Simulation summary

* ordered Ge0.75Si0.25 (space group P-1), neutral germanium vacancy (VGe) (site 2 of 6), 32 atoms/cell: r2SCAN meta-GGA average outward breathing displacement of the defect's nearest neighbours -0.167 Å, largest atomic shift in the host crystal 0.296 Å
* L21 TiPd2In(110) slab, 9.0 Å thick: r2SCAN meta-GGA D(E) averaged from about 0.2 eV below to about 0.2 eV above EF 0.865 states/eV per atom
* ordered In0.5Al0.5As0.5Sb0.5 (space group Cm), neutral indium vacancy (VIn) (next to 4 As), 32 atoms/cell: DFT (PBEsol) calculated max. energy gap near EF 0.338 eV, calculated energy gap between occupied and unoccupied states 0.000 eV
* WMo2Te6 (space group P-6m2): SCAN0 calculated max. energy gap near EF 2.090 eV, calculated energy gap between occupied and unoccupied states 2.090 eV
* MgZr3Pt2PdIn2 (space group Amm2): r2SCAN+SOC (remark: doubtful: it includes the strain energy of another functional's geometry) ΔEf -0.83 eV atom⁻¹
* Mg2Ni3As (space group P63/mmc): DFT (PBEsol) (remark: without LO-TO splitting) highest optical phonon frequency at Γ 338 1/cm
* ordered Mg0.5Cd0.5Pt2Ga (space group Cmmm): r2SCAN meta-GGA calculated energy gap 0.00 eV
* PtCoNiCuRu4 (space group I4mm): DFT (PBEsol) ρ 12.83 g/cm³, average distance from each atom to its closest neighbor 2.567 Å, a-axis lattice constant 3.706 Å, unit-cell parameter c 29.42 Å, average distance between Ni and its 12 nearest neighbours 2.572 Å, average distance between Co and its 12 nearest neighbours 2.572 Å